Formula & System & Theory & Remark & log₁₀ of the reaction probability per gas-surface collision at 300 °C, without blocking by the layer \\
\hline
reaction Ru(CH2CHCHCH2)(PhEt)* → Ru(cyclo[C(CHCH3)CHCHCHCHCH])(CH2CHCHCH2)* + H* on Ru(0001) precovered with 7.5 O per nm² & 1.59 nm² cell, PhEt: ethylbenzene & harmonic transition-state theory on rev-vdW-DF2 & this method missed its lab check on clean surfaces' barriers; may be too fast, as any rise to the separated fragments isn't counted & 0.0 \\
conversion of adsorbed 1,3-cyclohexadiene into cyclo[CH$_{2}$CHCHCHCHCH]* and H* on Mo(110) precovered with 3.6 N(CH$_{3}$)$_{2}$/nm² & 1.12 nm² cell, chd: 1,3-cyclohexadiene & harmonic transition-state theory on r2SCAN+rVV10//rev-vdW-DF2 & the same calculation in rev-vdW-DF2 missed its lab check on clean surfaces' barriers; the layer rearranges into a higher form than its reference, and a lower one may exist; any barrier to entering the layer is left out; may be too fast, as any rise to the separated fragments isn't counted & 0.0 \\